DFT results

Formula	Case	Functional	Remark	Result
a-SiO2 (normal density, bond-switching model)	one CO2 molecule, at one cell's bottleneck, in a ring of 8 Si and 8 O atoms, centred 2.42 Å from the nearest atom of the undisturbed glass, closest contact O to O 2.63 Å, at the transition state	r2SCAN+rVV10	the glass is a bond-switching model	maximum guest harmonic frequency in the frozen-host approximation 2420 cm⁻¹; harmonic vibrational frequency of the guest's 2nd highest mode with the glass atoms frozen 1350 cm⁻¹; 3rd highest harmonic frequency of the guest (host atoms fixed) 640 cm⁻¹; 4th highest harmonic frequency of the guest (host atoms fixed) 630 cm⁻¹; 5th highest harmonic frequency of the guest (host atoms fixed) 240 cm⁻¹; 6th highest harmonic frequency of the guest (host atoms fixed) 160 cm⁻¹
InGaZnO4 with an amorphous structure	O atom (neighbours Ga at 1.84 Å (which has 4 O), In at 2.11 Å (5 O), In at 2.14 Å (5 O)), defect-free, quenched sample 3, 1 eV broadening, energy scale calibrated to ZnO's measured peak	LAK with a full core hole on r2SCAN geometries	such values missed their lab check; a learned potential made the glass	rising-edge energy at 0.25 Mb in the O K-edge absorption spectrum 531.45 eV; center of gravity of the O K-edge absorption from 528 to 548 eV 538.52 eV; energy of the 1st of 3 peaks in the oxygen K-edge X-ray absorption spectrum 533.0 eV; O K-edge absorption peak energy (2nd of 3 peaks) 537.2 eV; energy of the 3rd of 3 peaks in the O K-edge XAS spectrum 543.8 eV